DFT results

Formula  Case  Method  Remark  min E<sub>seg</sub> vs. substitutional solute in bulk RhAl (E<sub>seg</sub> < 0: segregation favored) [eV]
Σ3 (111)[1-10] symmetric tilt CSL boundary in CsCl-type RhAl with Rh substituted by Mg  areal solute density 1/0.61 nm⁻²  DFT (PBEsol)  not checked against measurements; the solute relaxes over 1 Å off that site  -1.46